Calculated properties

We ran PBE on t-tellurium (biaxially strained by +1.5% in the (10-10) plane, cell otherwise fixed) and found that its ΔE vs. the undeformed cell is 2.934 meV per atom and its average in-plane stress (tensile positive) is 0.878 GPa.

We ran SevenNet-0 (machine-learned potential) on GdVO4 (I41/amd) (-2% biaxial strain in the (001) plane) and found that its ΔE vs. the undeformed cell is 7.761 meV per atom and its average in-plane stress (tensile positive) is -4.545 GPa.

We ran PET-MAD-S 1.6+D3(BJ) (machine-learned potential) on Li2CuSb (F-43m) (+1% biaxial strain in the (001) plane) and found that its ΔE vs. the undeformed cell is 0.628 meV per atom and its average in-plane stress (tensile positive) is 0.691 GPa.

When Mo1 S4 W1 (P-6m2) (biaxial ε∥ = +1.5%, (0001) plane) is calculated with PET-OMat-S+D3(BJ) (machine-learned potential), the ΔE vs. the undeformed cell is 6.474 meV per atom and the average in-plane stress (tensile positive) is 3.858 GPa.

We ran PET-OMat-S (machine-learned potential) on Bi1 Fe1 O6 Sc2 (R3) (biaxial ε∥ = +1.5%, (11-20) plane) and found that its ΔE vs. the undeformed cell is 3.706 meV per atom and its average in-plane stress (tensile positive) is 3.090 GPa.

We ran rigid-ion Morse (force field) on Mg1 O4 Zn3 (P3m1) (biaxially strained by -3.6% in the (11-20) plane, cell otherwise fixed) and found that its ΔE vs. the undeformed cell is 30.38 meV per atom and its average in-plane stress (tensile positive) is -12.37 GPa.

We ran Stillinger-Weber (force field) on Cd5 S2 Se2 Te1 (I-4m2) (-1.5% axial strain in the [001] direction) and found that its ΔE vs. the undeformed cell is 1.267 meV per atom and its uniaxial normal stress (compression negative) is -0.970 GPa.

When Ge2 N8 Si3 Sn1 (Pm) (biaxial ε∥ = +3.6%, (001) plane) is calculated with PET-OMAD-S (machine-learned potential), the ΔE vs. the undeformed cell is 23.65 meV per atom and the average in-plane stress (tensile positive) is 8.800 GPa.